## monoclinic InGaZnO4 (space group #10), Hg at the Ga position, Ga/Zn order: rows, defect charge: 0, electron spin S: 1/2, approx. point group: Cs
DD-PBE0 on HSE06 geometries results
spin population summed over all Ga atoms: -0.01 electrons
spin population summed over all Hg atoms: 0.19 electrons
spin population summed over all In atoms: 0.00 electrons
spin population summed over all O atoms: 0.81 electrons
spin population summed over all Zn atoms: 0.00 electrons

## Si2Cl6 on 4H-SiC(0001) terminated by one OH group per surface Si atom, coverage 1.02 × 10¹⁴ cm⁻², molecular state
ωB97M-V//r²SCAN+rVV10 results
remark: not checked against measurements; an idealized termination
adsorption energy, defined as E(adsorbate/surface) − E(surface) − E(free adsorbate): -0.57 eV

## free-standing (101) slab of polar orthorhombic (Pca21) ZrO2 with 8 cation layers, bulk polarization along c, both surfaces with 1 HCl adsorbed apiece per 37 Å² cell, surface polarity assigned as cleaved
r²SCAN+rVV10 results
remark: not checked against measurements; the film left that phase as it relaxed, and what it became depends on the search
effective coordination number in cation layer 7, counted from the positively polarized surface: 6.0
effective coordination number in cation layer 8, counted from the positively polarized surface: 5.8

## the Ti adatom on Si/Ti-terminated C49 TiSi2(001), ideal cut
r²SCAN + transition-state theory with r²SCAN vibrations results
remark: this method missed its lab check on pure metals' adatoms; its lowest form is Ti on Si's site plus Si adatom; a lower path may exist; uses lower magnetic states in which it wasn't relaxed; this ideal face wouldn't be stable in equilibrium
log10 of the defect diffusivity perpendicular to [100] in cm²/s at 300 °C: -25.2
log10 surface mass diffusivity δD [cm³/s], stoichiometric crystal, across [100], 100 °C: -66.9
log10 surface mass diffusivity δD [cm³/s], stoichiometric crystal, across [100], 300 °C: -46.0
log10 surface mass diffusivity δD [cm³/s], stoichiometric crystal, across [100], 400 °C: -40.2

## low-cristobalite SiO2(101) with 4.9 single silanol groups per square nanometre, reaction O-SiH(NMe2)2* + H2O + H2O → O-SiH(NMe2)(OH)* + HNMe2 + H2O (co-reactant's ligand exchange; following O-H* + SiH(NMe2)3 → O-SiH(NMe2)2* + HNMe2; the grafted Si is bonded to one O of the surface), surface cell area 1.63 nm²
ωB97M-V//r²SCAN+rVV10 with a CCSD(T) cluster correction results
remark: r2SCAN+rVV10 missed its lab check on barriers
Ea from the adsorbed state: 1.06 eV
apparent barrier referenced to separated reactants: -0.18 eV
ΔE‡_rev (adsorbed products): 0.89 eV
overall reaction barrier, maximum energy rise from any state to a subsequent state, including product desorption: 1.11 eV

## bare m-HfO2(001) surface, etch step *Hf + *OH + HBr(g) → *Hf-Br + H2O(g) (HBr turning OH into H2O; once the site has reacted with 1 HBr), surface unit cell of 1.06 nm²
r²SCAN+rVV10 results
remark: not checked against measurements; the reference surface relaxed to a lower form; the surface is metastable, as it has a lower form
adsorption energy before reaction (negative if bound): -0.68 eV
ΔE (separated reactants → separated products): -0.15 eV
reaction energy before product desorption, relative to the separated reactants: -0.61 eV
E_des of the gaseous product: 0.46 eV

## non-crystalline In–Ga–Zn oxide with [In]:[Ga]:[Zn] = 4:1:1, O atom (neighbours Ga at 1.91 Å (which has 5 O), Ga at 2.05 Å (4 O), In at 2.10 Å (5 O), In at 2.24 Å (6 O); 2.73 Å from the defect) at an O vacancy holding one H (charge 0; as H on metal; the missing O was bonded to 3 In and 1 Zn; nearest metals In at 1.9 Å, Ga at 1.9 Å, In at 2.5 Å, In at 3.0 Å and Zn at 3.0 Å)
r²SCAN results
remark: not checked against measurements; a learned potential made the glass; the structure isn't a minimum in HSE06; it may ionize in a larger cell; this form is never the stable one in HSE06
A_iso(¹⁷O): -30.6 MHz
¹⁷O hyperfine principal value (smallest in magnitude): -23.3 MHz
oxygen-17 principal hyperfine parameter A of intermediate magnitude: -23.4 MHz
principal ¹⁷O HFCC (largest in magnitude): -45.1 MHz

## SrTiO3 perovskite with 2 Ta on Ti sites and 1 strontium vacancy per 8 f.u., most stable configuration found, fully relaxed, P2 symmetry, pseudocubic a ≤ b ≤ c
GGA-PBEsol results
remark: not checked against measurements; the cell is polar, so this may be a frozen ferroelectric's response; omits the quantum motion that keeps real SrTiO3 non-polar; includes local shifts around the defects
point-charge polarization with formal ionic charges: 11.9 μC cm⁻²

## amorphous Al2O3 with 7.2 OH per nm², reaction butanal → butanal* (bound by its C and its O), 1.11 nm² cell, gas at 10 Pa
transition-state theory on rev-vdW-DF2//r²SCAN+rVV10 results
remark: this method missed its lab check on sticking probabilities; includes a surface proton's move; one patch of a glass that a learned potential made; the product can fall back, so it assumes a further step that takes 1 s; the product is barely a minimum; the slab has a lower form; with estimated vibrations
lg(r_net / s⁻¹) per site, competing pathways excluded, T = 150 °C: -10.6
lg(r_net / s⁻¹) per site, competing pathways excluded, T = 250 °C: -11.5
lg(r_net / s⁻¹) per site, competing pathways excluded, T = 350 °C: -12.0
lg(r_net / s⁻¹) per site, competing pathways excluded, T = 450 °C: -12.4

## pristine (111) facet of Cu, ordered monolayer of the thiol C11H24OS (R-SH → RS* + ½ H2, R = 11-hydroxyundecyl), 1-molecule cell, 3.64 molecules/nm²
r²SCAN+rVV10 on rev-vdW-DF2 geometries results
remark: not checked against measurements
work function of the surface without the monolayer: 4.95 eV

## gas-phase dissociative ionization e⁻ + Hf(MeCp)Me → Hf(MeCp)⁺ + CH3 + 2 e⁻
PBE0-D3(BJ)//ωB97X-D3(BJ) results
remark: not checked against measurements; a ground state's spin is unsure
0 K thermochemical threshold energy: 8.85 eV

## Si(110) with hydrogen termination, reaction GaCH3(g) + H* → GaH(CH3)* (insertion in a surface bond) at a surface Si atom, 1.25 nm² surface cell
transition-state theory on RPBE//r²SCAN+rVV10 results
remark: not checked against measurements
log10(r/s⁻¹) per free site from the gas at 1 Torr and 400 °C: -5.1
log10(r/s⁻¹) per free site from the gas at 1 Torr and 600 °C: -3.4
log10(r/s⁻¹) per free site from the gas at 1 Torr and 800 °C: -2.2
log10(r/s⁻¹) per free site from the gas at 1 Torr and 1000 °C: -1.4

## amorphous Si3N4 film surface with NH2 and NH site densities of 4.3 and 4.3 nm⁻², respectively, reaction C2H3O2* + H2 → AcOH + H* at a full inhibitor layer of acetic acid (bound by AcOH + NH2* → C2H3O2* + NH3; 4.3 per nm²), 1.16 nm² supercell, gas pressure 10 Pa
transition-state theory on optB88-vdW//r²SCAN+rVV10 results
remark: r2SCAN+rVV10 missed its lab check on layers' densities and losses; its edge-sharing tetrahedra may be unusually reactive; one patch of a glass that a learned potential made; the slab has a lower form
Ea(from adsorbed state, 250 °C) in the Arrhenius rate law: 2.04 eV
log k (base 10, k in s⁻¹) for the surface reaction from the adsorbed state at 250 °C: -10.4
log10 of the backward rate constant (s⁻¹) at 250 °C: -2.5
Arrhenius activation energy of the gaseous product's desorption step, 250 °C: 0.70 eV
log10 of the desorption rate constant of the gaseous product in s⁻¹ at 250 °C: 10.0
log10 of the reaction probability at 250 °C: -22.7

## reaction 1/2 [RhCl(PF3)2]2(g) + 3/2 [Al(CH3)2Cl]2(g) + 2 H2(g) → RhAl(s) + 2 Al(CH3)Cl2(g) + 2 PF3(g) + 4 CH4(g)
optB88-vdW//rev-vdW-DF2 results
remark: this method missed its lab check, putting depositions too far uphill
reaction energy (electronic): -2.37 eV
thermodynamic driving force as ΔG of reaction at 200 °C, each gas at 1 bar: -5.03 eV
thermodynamic driving force as ΔG of reaction at 300 °C, each gas at 1 bar: -5.60 eV
thermodynamic driving force as ΔG of reaction at 400 °C, each gas at 1 bar: -6.14 eV

## non-crystalline In–Ga–Zn oxide with [In]:[Ga]:[Zn] = 3:1:2, Zn atom (neighbours O at 1.94, 2.10, 2.10, 2.11 and 2.19 Å; H at 1.89 Å; nearest metal Zn at 2.84 Å; 1.89 Å from the defect) at interstitial H (charge 0; as H on metal; nearest metals Zn at 1.7 Å, Zn at 1.9 Å, Zn at 2.7 Å, In at 3.0 Å and Zn at 3.1 Å)
HSE06 on r²SCAN geometries results
remark: a learned potential made the glass; the structure isn't a minimum in HSE06; the isotropic part lacks core polarization; this form is never the stable one in HSE06
⁶⁷Zn isotropic hyperfine parameter A_iso: -18.3 MHz
⁶⁷Zn hyperfine tensor eigenvalue closest to zero: -9.0 MHz
⁶⁷Zn hyperfine tensor eigenvalue of second-largest magnitude: -21.9 MHz
⁶⁷Zn hyperfine principal value (largest in magnitude): -23.9 MHz

## O3 adsorbed on GaN(0001) with NH2 on 3/4 of the top Ga atoms and NH3 on the remaining 1/4, coverage 0.95 per nm², reacted: split into O (on N) and O2 (unbound), 1 O-O bond opened
HSE06-D3//r²SCAN+rVV10 results
remark: not checked against measurements; the slab has an unscreened polarization field; other products may be lower
reactive chemisorption energy, gas-phase reference (negative = exothermic): -2.13 eV

## (100)-oriented LiF surface, reaction Li* + F* + NMe3(g) → Li vacancy + LiF(NMe3)(g) at a top Li atom (originally bonded to 5 F), surface unit cell of 1.18 nm²
RPBE//r²SCAN+rVV10 results
remark: not checked against measurements
energy of the overall reaction per atom removed: 2.55 eV

## atomic F on the Al(111) surface, 2.0 F atoms/nm², most stable site
BEEF-vdW on rescaled rev-vdW-DF2 geometries results
remark: the same calculation in rev-vdW-DF2 missed its lab check on pure metals; has an imaginary mode, so a lower structure may lie near
adsorption energy (F taken from gaseous HF minus ½ H2, negative if exothermic): -1.46 eV

## step in which adsorbed CH2CCCHCHC and adsorbed O react to give adsorbed CHCCCHCHC and adsorbed OH on Ir(211)
RPBE//rev-vdW-DF2 results
remark: not checked against measurements
ΔE of reaction with adsorbates at infinite separation: -0.09 eV

## Mo(110) with an adatom, reaction Mo(HCOO)3* → Mo(HCOO)3(g) at the added Mo atom (originally bonded to 4 Mo), surface unit cell of 1.75 nm²
r²SCAN+rVV10 results
remark: not checked against measurements; a state may be metastable
desorption energy of the volatile etch product: 6.28 eV

## gas-phase dissociative ionization e⁻ + Mo(NtBu)2Br2 → Mo(NtBu)2Br⁺ + Br + 2 e⁻
PBE0-D3(BJ)//ωB97X-D3(BJ) results
remark: not checked against measurements
0 K thermochemical threshold energy: 10.81 eV

## TaC(100)-supported Ti_4 cluster (bare support), non-reacted adsorption configuration
r²SCAN+rVV10 results
remark: this method missed its lab check; its magnetic state differs between methods
energy of the heaped or upright form less the flat-lying form: 2.73 eV

## a single Ru adatom on monolayer WSe2, unreacted with the surface
HSE06+D3(BJ)//r²SCAN+rVV10 results
remark: the same calculation in r2SCAN+rVV10 missed its lab check
adatom binding energy Eb, free-atom reference (positive = bound): 2.15 eV

## Nb at the Mo(110)/α-quartz SiO2(0001) coincidence interface with O-terminated SiO2, area per solute 1.19 nm², supercell with 17:6 surface cells, rotation angle 4.7°, in-plane strains in SiO2 of -0.9% and -4.3%
GGA-PBEsol results
remark: not checked against measurements; an idealized interface, with no sites tried inside the SiO2; the partner has distorted
E_seg at the most favorable segregation site, relative to a substitutional site in bulk Mo (negative if bound): -0.69 eV